formula, symmetry, system, functional, remark, total magnetic moment per atom [Bohr magnetons per atom], experiment
Zr3TiVN5, Imm2, "(010) surface, 6.7 Å film", PBEsol, not the ground state, 0.0, -
Co3Pd (111), "Pm-3m, #221", t_film = 6.2 Å, PBEsol, -, 1.4, -
Fe3Ni2 (100), "Pmna, #53", t_film = 8.0 Å, r2SCAN, -, 2.0, -
Sc4FeCo3 (100), "I4/mmm, #139", t_film = 8.7 Å, HSE06, doubtful, 0.4, -
Ru4Co, -, "film, in (0001) orientation,, parent-cubic {111} orientation, thickness of about 11 Å, with replacement of the outermost ruthenium by iridium", PBEsol+SOC, -, 0.2, -
Ca2MnBiO6, C2/m, -, PBEsol, not the ground state, 0.3, -
Zr2TiCo6P6, "Fmmm, #69", -, optPBE-vdW, -, 0.2, -
Ba2CrO3F (100), "P4/nmm, #129", t_film = 5.9 Å, HISS, -, 0.4, -
MnNi3, P63/mmc, -, HISS, -, 1.5, "MnNi3 (Cu3Au type, Pm-3m): saturation moment per atom = 1.1 μB (0 K, ordered)"
MnO, P42/mmc, -, PBEsol, -, 1.6, -
Rh4Co (001), "C2/m, #12", t_film = 16.8 Å, r2SCAN, -, 0.8, -
GdCo2B2, -, "film, in (101) orientation,, ~10 Å thick, outermost Co replaced by Fe", PBEsol, -, 1.4, -
PtNi2, C2/m, "(010) surface, 3.7 Å film", r2SCAN, -, 0.7, -
MnIr3Al2 (10-10), "P-3m1, #164", t_film = 7.3 Å, optB88-vdW, -, 0.6, -
V3Se4 (0001), "P63/m, #176", t_film = 8.3 Å, LDA, doubtful: the result may owe much to the strain of another method's geometry, 0.9, -
La2CoNiO6, R-3, "(11-20) surface, 8.1 Å film", r2SCAN, -, 0.4, -